formula	symmetry	case	method	remark	result	experimental value
TiB	Cmcm	-	r2SCAN	-	D(E) averaged from about 0.4 eV below to about 0.4 eV above EF 0.517 states/eV per atom	-
tetragonal InSr2O3Cl	P4/nmm	-	r2SCAN+D3(BJ)	-	volume per atom 17.2 A^3/atom	-
tetragonal LaTi2In3 intermetallic	P4/mmm	-	r2SCAN	-	volume per atom 23.0 A^3/atom	-
orthorhombic barium strontium oxide BaSrO4	Cmmm	-1% biaxial strain in the (100) plane	r2SCAN+D4	without LO-TO splitting	maximum zone-center phonon frequency (no LO-TO splitting) 942 cm-1	-
BaMgAu	P4/nmm	-	HISS	doubtful: it relaxed to a cell whose proportions differ from the given one's by over 8%	D(E) averaged from about 0.2 eV below to about 0.2 eV above EF 0.714 states/eV per atom	-
cubic CuPd2In intermetallic	Fm-3m	-	HSE06	-	lowest ω_opt(Γ) (< 0 if imaginary) 125.0 cm-1	-
orthorhombic W3VCN3	Amm2	-	PBEsol	-	Debye temperature from elastic constants 645.3 K	-
hexagonal magnesium oxide MgO	P63/m	-	HSE06	-	computed direct band gap 4.982 eV	MgO (rock-salt, Fm-3m): band gap = 7.8 eV (approximate)
trigonal cobalt tin germanide Co2SnGe2	P-3m1	-	SevenNet-l3i5 (machine-learned potential)	without LO-TO splitting	maximum zone-center phonon frequency (no LO-TO splitting) 261 cm-1	-
orthorhombic Co4Pd intermetallic	Immm	-	GAM	-	net magnetization 1.55 Bohr magnetons per atom	-
rhombohedral Al5In2As4Sb3	R3m	-	PBEsol	without LO-TO splitting	maximum zone-center phonon frequency (no LO-TO splitting) 361 cm-1	-
cubic sodium calcium phosphide NaCaP	F-43m	-	PBEsol	-	formation energy per atom -0.82 eV atom⁻¹	-